{"formula": "amorphous InGaZnO4 with 6.9 OH per nm²", "case": "surface Ga atom (bonded to 4 O, and to Cl of the adsorbate; 2.0 Å below the adsorbate-free surface's top heavy atom) beside reacted SiCl4 (split into Cl3Si (on O) and Cl (on Ga)), coverage 0.86 per nm²", "xc": "r2SCAN+rVV10", "remark": "one small patch, and a learned potential made the glass; the surface is metastable, as it has a lower form; other products may be lower", "minimum Ga–O bond length [Å]": 1.87, "maximum Ga–O bond length [Å]": 1.98, "Ga–Cl bond length to the adsorbate [Å]": 2.32}